Simulation summary

formula & space group & system & theory & remark & surface formation energy [J/m^2] \\
\hline
hcp lutecium & - & (11$\bar{2}$0) surface, 10.5 Å film & SevenNet-l3i5 (machine-learned potential) & - & 0.77 \\
BaFe$_2$PAs & I4mm, tetragonal & (100) surface, 5.8 Å film & RPBE & doubtful: it includes the strain energy of another functional's geometry & 1.34 \\
wurtzite boron nitride & - & (11$\bar{2}$0) surface, 10.2 Å film & PBE & - & 2.17 \\
TaWN$_2$ & P3m1, trigonal & (11$\bar{2}$0) surface, 7.6 Å film & PBEsol & - & 1.49 \\